{"formula": "Pt2Au", "sg": "I4/mmm", "xc": "PBEsol", "volume [A^3/atom]": 15.7}
{"formula": "Nb-Al compound NbAl5", "sg": "Cm", "xc": "SevenNet-l3i5 (machine-learned potential)", "bulk modulus B [GPa]": 93}
{"formula": "Au3PSe4", "sg": "Pmn21", "xc": "r2SCAN", "theoretical density [g cm⁻³]": 7.867, "mean nearest-neighbour (NN) spacing [angstrom]": 2.357, "unit-cell edge length a [angstrom]": 7.932, "lattice constant b [angstrom]": 7.349, "length of lattice vector c [angstrom]": 6.791, "mean Au-site bond distance (CN = 6) [angstrom]": 2.843}
{"formula": "Zn2Mg2SSe3", "sg": "P3m1", "case": "+2% strain along [11-20], no Poisson relaxation", "xc": "SevenNet-0 (machine-learned potential)", "E_strain [meV atom⁻¹]": 2.306, "axial stress under uniaxial loading (tensile positive) [GPa]": 1.491}